First-principles data

the gas-phase dissociative ionization e⁻ + n-C3F7OCH3 → n-C3F7⁺ + OCH3 + 2 e⁻ (parent molecule: heptafluoropropyl methyl ether) was studied in r2SCAN-D4//ωB97X-D3(BJ), where its thermodynamic threshold energy at 0 K equals 13.10 eV.
Within PBE0-D3(BJ)//ωB97X-D3(BJ), electron-impact ion-pair formation from gas-phase POBr3 giving POBr2⁺ and Br⁻ (remark: not checked against measurements) is found to have a thermodynamic threshold energy at 0 K of 8.24 eV.
FeBr2(CO)⁻ formation from gaseous FeBr2(CO)2 by electron-induced dipolar dissociation with loss of CO⁺ was studied in B2GP-PLYP-D3(BJ)//ωB97X-D3(BJ) (remark: not checked against measurements; spin-contaminated), where its thermodynamic threshold energy at 0 K equals 11.86 eV.
Within B2GP-PLYP-D3(BJ)//ωB97X-D3(BJ), the gas-phase ion-pair formation e⁻ + Ge(dmamp) → Ge⁻ + dmamp⁺ (rearranged) + e⁻ (dmamp: 1-dimethylamino-2-methyl-2-propoxo) (remark: not checked against measurements) is found to have a thermodynamic threshold energy at 0 K of 7.85 eV.